Calculated properties

Ga4Al2N3AsP2 (R3) (+2.4% biaxial strain in the (0001) plane, other dimensions held) was studied in HSE06, where its computed band gap equals 0.0 eV.

Fe10SnGe (C2/m) was studied in SevenNet-l3i5 (machine-learned potential), where its volume equals 12 Å³/atom.

MgZr3C2 (P6_3/mmc) was studied in PET-OMat-S (machine-learned potential), where its elastic constant C44 equals 32.09 GPa, its Poisson's ratio (Hill average) equals 0.266, its longitudinal speed of sound in a polycrystal equals 5.872 km/s, its transverse speed of sound in a polycrystal equals 3.316 km/s and its elastic Debye temperature equals 426.3 K.

Fe3PbTe2 (P63/mmc) was studied in optB88-vdW, where its magnetic moment equals 1.1 μB/atom.

H2CdF4 (C2/m) (on the lattice of H2HgF4) was studied in HSE06+BSE, where its binding energy of the lowest direct exciton equals 1.636 eV, its energy of the lowest bright exciton equals 4.941 eV and its refractive index at 589 nm with excitons equals 1.536.

Within PET-OMat-S (machine-learned potential), AlB6P7 (R3) (remark: without LO-TO splitting) is found to have a highest zone-center phonon of 756 cm-1.

Mg2Fe3Ga (R-3m) was studied in r²SCAN, where its density of states within about 0.2 eV of the Fermi level equals 0.580 states/eV per atom, its spin polarisation near the Fermi level equals -58.95 %, its largest spin moment on one atom equals 2.710 μB and its orbital moment of the most magnetic element equals 0.053 μB.

Cd2Zn4S5Se (P3m1) was studied in Stillinger-Weber (force field), where its bulk modulus equals 81 GPa.

Within PBEsol+DMFT, YCo (Cmcm) (constrained to the YAl lattice) is found to have a computed band gap of 0.0 eV.

Within LDA, Nb5Se2 (I4/mmm) (remark: doubtful) is found to have a density of states within about 0.2 eV of the Fermi level of 0.757 states/eV per atom.

Within PBEsol, AgCNSe (Pnnm) (-2.4% biaxial strain parallel to (010)) is found to have a volume of 21 Å³/atom.

Within r²SCAN, Al5GaN5As (P1) (+2.4% biaxial strain parallel to (001)) is found to have an energy relative to the unstrained cell of 12.67 meV/atom and a mean in-plane stress, positive in tension of 6.789 GPa.